compound, symmetry, system, theory, remark, surface energy σ [J/m^2]
BaBi2O6 (10-11) surface, "P-31m, #162", 7.4 Å film, r2SCAN, -, 0.69
Ca2CdO3, P-3m1, "(10-10) surface, 8.8 Å film", HSEsol, doubtful: it includes the strain energy of another functional's geometry, 1.94
Cu2GeSe2Te, Imm2, "(100) surface, 6.1 Å film", MACE-MPA-0 (machine-learned potential), -, 0.27
WMo2Si6 (010) surface, "Fmmm, #69", 7.8 Å film, rev-vdW-DF2, doubtful: it includes the strain energy of another functional's geometry, 2.56
FePd2Au (110) surface, "P4/mmm, #123", 3.9 Å film, PET-OMat-S (machine-learned potential), -, 1.46
La2GaTe (001) surface, "Cmcm, #63", 13.1 Å film, r²SCAN+SOC, doubtful: it includes the strain energy of another functional's geometry, 0.86
Mg2CdSe3 (010) surface, "Cc, #9", 19.0 Å film, PET-OMAD-S+D3(BJ) (machine-learned potential), -, 0.63
Ca4ZrPd5 (101) surface, "P4/mmm, #123", 10.1 Å film, HSE06, doubtful: it includes the strain energy of another functional's geometry, 1.21
Ir4Ni (10-11) surface, "R-3m, #166", 4.6 Å film, PET-OMat-S (machine-learned potential), -, 2.52
MgLaY (100) surface, "I4mm, #107", 3.7 Å film, HSEsol, doubtful: it includes the strain energy of another functional's geometry, 1.01
Sr4Mg5La (101) surface, "P4/mmm, #123", 12.0 Å film, WC, doubtful: it includes the strain energy of another functional's geometry, 0.87
Hf4Rh3Zn (100) surface, "I4/mmm, #139", 4.6 Å film, HSE06, doubtful: it includes the strain energy of another functional's geometry, 1.57
Pt2CuGa, I4/mmm, "(100) surface, 4.0 Å film", MS-PBEl, doubtful: it includes the strain energy of another functional's geometry, 1.83
Hf2MoRu (110) surface, "P4/mmm, #123", 11.4 Å film, PET-OMat-S (machine-learned potential), -, 2.07
AgAl (001) surface, "Fd-3m, #227", 8.0 Å film, r2SCAN, -, 1.10
discandium carbide (Sc2C), "R-3m, #166", "(11-20) surface plane, 13.2 Å film", PET-OMat-S (machine-learned potential), -, 1.43
Sr2AgBi (110) surface, "Fm-3m, #225", 11.2 Å film, TM, doubtful: it includes the strain energy of another functional's geometry, 0.63
CdZn4Se2Te3 (11-20) surface, "R3m, #160", 6.3 Å film, PET-OMat-S (machine-learned potential), -, 0.21
TlGaO2 (010) surface, "Ima2, #46", 12.0 Å film, HSE06, -, 0.77
CeSn (10-10) surface, "P6_3/mmc, #194", 15.1 Å film, BEEF-vdW, doubtful: it includes the strain energy of another functional's geometry, 0.75
Pd2Ni2AgIn5 (11-20) surface, "P3m1, #156", 8.8 Å film, r2SCAN, -, 1.01
RbSb2 (110) surface, "C2/m, #12", 4.0 Å film, HSE06, doubtful: it includes the strain energy of another functional's geometry, 0.33
PtNi8 (110) surface, "I4/mmm, #139", 10.6 Å film, SevenNet-l3i5 (machine-learned potential), -, 2.39
MgScRhPt (110) surface, "F-43m, #216", 4.5 Å film, MS-B86bl, doubtful: it includes the strain energy of another functional's geometry, 1.46